First-principles data

| Formula | Space group | Case | Method | Remark | Result |
|---|---|---|---|---|---|
| tetragonal AlSbO4 | I-4, tetragonal | 1.5 GPa | HSE06@PBE | - | calculated energy band gap 4.78 eV |
| hexagonal HfTaNb2C4 | P-6m2, hexagonal | - | PBE | - | density of states N(E) averaged over approximately E_F ± 0.2 eV 0.311 states/eV per atom |
| cubic WCo | Pm-3m, cubic | - | LDA | - | calculated energy band gap 0.00 eV |
| tetragonal SnPbSi14 | P-42m, tetragonal | - | PET-OMat-S (machine-learned potential) | - | bulk elastic modulus 76 GPa |
| Ti2TaNbCo8 | R3m | +4.5% uniaxial strain along [11-20], other dimensions held | PBEsol | doubtful | total energy per atom referenced to zero strain 28.62 meV/atom |
| monoclinic Sn2Ge2SSe3 | Pm, monoclinic | 1.5 GPa | r2SCAN+rVV10 | - | longest center-to-vertex distance in the Sn coordination polyhedron 2.750 Å; relative change in volume ΔV/V_0 -4.535 % |
| monoclinic Ga4PAs2Sb | Pm, monoclinic | (001) in-plane biaxial strain of -3.6% | HSE06 | doubtful: the step to a band edge, which was taken from another method's bands, may not hold here | calculated energy band gap 0.57 eV |
| Zr4NbO10 | Immm | - | r2SCAN+D3(BJ)-ATM | - | density of states N(E) averaged over approximately E_F ± 0.4 eV 0.319 states/eV per atom |
| K3ScCl6 | Fm-3m | - | r²SCAN | - | average volume per atom 31.3 Å³/atom |
| SnGeSi6 | Pm | - | PBE | doubtful: it includes the strain energy of another functional's geometry | ΔH_f 0.09 eV atom⁻¹ |
| Ca2ZrTiO4S2 | I4mm | - | MACE-MPA-0 (machine-learned potential) | - | single-crystal elastic constant C44 27.58 GPa |
| tetragonal CaLaAlO4 | I4mm, tetragonal | using the SrLaAlO4 cell parameters | PBE | - | calculated energy band gap 3.11 eV |
| hexagonal LaHg2 | P6/mmm, hexagonal | - | r²SCAN | - | density of states N(E) averaged over approximately E_F ± 0.2 eV 0.742 states/eV per atom; average electron speed at the Fermi level 5.036 10⁵ m/s |
| ZrNbO4 | P-4m2 | - | MACE-MPA-0 (machine-learned potential) | - | single-crystal elastic constant C11 314.8 GPa; single-crystal elastic constant C12 225.0 GPa; single-crystal elastic constant C13 83.55 GPa; single-crystal elastic constant C33 280.8 GPa; single-crystal elastic constant C44 -36.22 GPa |
| beta-SiC | - | uniaxial [110] strain of -1.5% | GFN1-xTB (tight binding) | - | lowest zone-centre optic mode frequency (negative when imaginary) 687.7 cm-1 |
| cubic Cu2AuAl | Fm-3m, cubic | 5 GPa | EAM (force field) | - | lowest zone-centre optic mode frequency (negative when imaginary) 161.8 cm-1 |
| FeSe | - | 2D slab, uniaxial strain ε_xx = -1%, x ∥ shortest lattice vector | LDA | doubtful | E_vac − E_F 4.57 eV |
| MnS | P63/mmc | -3.6% uniaxial strain along [0001], other dimensions held | PBE | - | total magnetic moment per atom 0.00 μ_B/atom |
| InGaN2 | P3m1 | - | MACE-MPA-0+D3(BJ) (machine-learned potential) | - | ΔH_f -0.28 eV atom⁻¹ |
| NaYOS | Pmm2 | - | PBEsol | - | static ε_r 7.2 |
| orthorhombic Ge3SnZr2O9 | Cmmm, orthorhombic | 12 GPa | HSE06@PBE | - | calculated energy band gap 2.95 eV |
| AlBNAs | R3m | - | PET-MAD-S 1.6 (machine-learned potential) | without LO-TO splitting | maximum zone-center phonon frequency (no LO-TO splitting) 820 cm-1 |
| trigonal Sn3C3Si2 | P3m1, trigonal | - | PBE | - | volumetric mass density 5.313 g/cc; avg. NN distance r_NN 2.116 Å; unit-cell parameter a 3.361 Å; unit-cell edge length c 14.33 Å; average distance from the C site to its 4 nearest neighbors 2.071 Å |
| tetragonal HoCoCd2Ga3 | P-4m2, tetragonal | (001) in-plane biaxial strain of -1.5% | PBE | - | density of states N(E) averaged over approximately E_F ± 0.2 eV 0.836 states/eV per atom; spin polarization near the Fermi level -36.65 %; highest spin magnetic moment among all atomic sites 3.591 μB; total energy per atom referenced to zero strain 3.222 meV/atom; average in-plane stress (tensile positive) -1.726 GPa |